monoclinic RuMg4Br4Cl6 (No. 12) was studied in r2SCAN+rVV10, where its net magnetization equals 0.00 μB/atom.
Within r²SCAN, cubic Pb26RbSe26F (No. 225) is found to have a net magnetization of 0.00 μB/atom.
rhombohedral LuAlB2O6 (No. 148) was studied in r²SCAN, where its net magnetization equals 0.00 μB/atom.
Within PBEsol, tetragonal MoTi4B2HSe (No. 140) is found to have a net magnetization of 0.00 μB/atom.
Within r²SCAN, monoclinic Nb5As2Se2 (No. 12) is found to have a net magnetization of 0.00 μB/atom.
Cu9Mg2GaSn4Te16 (P2) was studied in r2SCAN+rVV10, where its net magnetization equals 0.00 μB/atom.
Within r²SCAN, monoclinic ReN2 (No. 14) is found to have a net magnetization of 0.00 μB/atom.
trigonal NaB3As (No. 164) was studied in r2SCAN+rVV10, where its net magnetization equals 0.00 μB/atom.